{"compound": "a 4-atom Pd cluster on α-cristobalite SiO2(101) with 2.4 OSiMe3 and 2.4 OH per nm²", "system": "lowest form found, unreacted with the surface", "method": "r2SCAN+rVV10", "remark": "this method missed its lab check; may include a change of the surface itself; an atom lies within the surface; rests on an intact structure that is metastable against reacting with the surface", "cluster binding energy per atom vs. separated adatoms on the surface (positive = bound) [eV]": 0.59, "adatom detachment energy (one atom, final state an isolated adatom) [eV]": 1.47, "binding energy relative to separate adsorbed clusters of 2 and 2 atoms (positive if bound) [eV]": 1.81}